First-principles data

- gallium nitride (GaN), N_i-In_Ga associate: hybrid DFT (HSE06) complex binding energy (positive means attraction) for (In_Ga-N_i)[2+] formed from In_Ga[0] + N_i[2+] -0.15 eV, complex binding energy (positive means attraction) for (In_Ga-N_i)[+] formed from In_Ga[0] + N_i[+] -0.24 eV, complex binding energy (positive means attraction) for (In_Ga-N_i)[0] formed from In_Ga[0] + N_i[0] -0.22 eV
- monoclinic dicalcium hexaborate (Ca2B6O11) in P2_1/c, V_B, at (0.2, 0.24, 0.31) on a 4e lattice site: r²SCAN with HSE06 band edges (remark: further charges may be stable) number of unpaired electrons per defect of charge +3 0.00, number of unpaired electrons per defect of charge +2 1, number of unpaired electrons per defect of charge +1 0.00, number of unpaired electrons per defect of charge 0 1, number of unpaired electrons per defect of charge -1 0.00, number of unpaired electrons per defect of charge -2 1
- monoclinic Al4Y2Sr6O15 in C2, Sr_Y: r²SCAN with HSE06 band edges (remark: further charges may be stable) emission bandwidth at 300 K for electron capture by a center of charge 0 0.67 eV
- Mg6GeO8 in Fm-3m, Al on Ge's site: r²SCAN with HSE06 band edges (remark: further charges may be stable) emission bandwidth at 300 K for electron capture by a center of charge 0 0.80 eV
- rhombohedral lanthanum aluminate, Si_Al-Hf_Al associate: hybrid DFT (HSE06) (remark: shallow levels aren't counted) only thermodynamically stable charge state 2 e
- alpha-zinc metaphosphate, Dy_Zn: r²SCAN with HSE06 band edges (remark: 4f levels left out) (+/-) defect level above the top of the valence band 5.22 eV, (+/-) defect level below the bottom of the conduction band 1.86 eV
- rhombohedral CaNiC2O6 (0001) in R-3, top layer half a layer of Ni, then CO3, from the bulk band edges: r²SCAN+U ionization potential 6.7 eV
- triclinic Y5Gd3O12 in P1, neutral V_O, Wyckoff position 1a at (0.01, 0.75, 0.96), O-rich limit: DFT (r2SCAN) formation energy 6.9 eV